First-principles data

## NiNp3O10 (space group P-1)
r2SCAN shifted to the HSE06 gap results
refractive index at 589 nm in a direction 49° from the a axis: 2.28
refractive index at 589 nm in a direction 42° from the a axis: 2.31
principal refractive index at 589 nm (axis inclined 35° to c): 2.59

## InPuF6 (space group Fm-3m)
r²SCAN results
net magnetization: 0.35 T

## CsLaGe2Br8 (space group P-1)
r2SCAN+rVV10 results
volume per atom: 37 Å³/atom

## Mg4Ni2In3 (space group C2/m)
r²SCAN results
principal component of the electric field gradient at the nickel site: 0.78 ×10²¹ V/m²
Ni-site field-gradient asymmetry parameter: 0.52
absolute value of the nuclear quadrupole coupling constant of nickel: 3.05 MHz
highest-frequency Ni NQR line: 1.59 MHz